DFT results

| formula | symmetry | system | method | strain-induced change in total energy [meV atom⁻¹] | average in-plane stress (σ_xx + σ_yy)/2 (tensile > 0) [GPa] |
|---|---|---|---|---|---|
| Ru5Pt | Pmmn | +1.5% biaxial strain in the (001) plane | MACE-MPA-0 (machine-learned potential) | 12.79 | 9.397 |